Computed values

crystal & space group & system & theory & a-axis lattice thermal conductivity of a single 100 nm grain [W/m·K] & κ_L along b in a single 100 nm grain [W/m·K] & intragrain lattice thermal conductivity along c for a grain size of 100 nm [W/m·K] \\
\hline
Sr2CaP4 & Fdd2 & at 300 K & r²SCAN+rVV10 & 1.6 & 1.2 & 1.7 \\
orthorhombic MgBeO2 (magnesium beryllium oxide) & No. 33 & calculated at 600 K & r2SCAN & 7.6 & 8.0 & 8.7 \\
tetragonal GaAlTeO6 & No. 102 & calculated at 600 K & r2SCAN & 7.1 & 7.1 & 6.9 \\
tetragonal BeZnGe2As4 & No. 82 & calculated at 300 K & r2SCAN & 10 & 10 & 7.9 \\
tetragonal GaTiSbO6 & No. 102 & calculated at 600 K & r2SCAN & 4.8 & 4.8 & 5.0 \\
Ca2Nb2O7 & P-1 & at 300 K & r2SCAN & 2.2 & 2.0 & 2.1 \\
GaAl2VO6 & R3 & at 600 K & r²SCAN+U & 4.5 & 4.5 & 4.7 \\
monoclinic ZnMnAl4Se8 (zinc manganese aluminum selenide) & No. 5 & calculated at 600 K & r2SCAN & 2.0 & 2.4 & 1.9 \\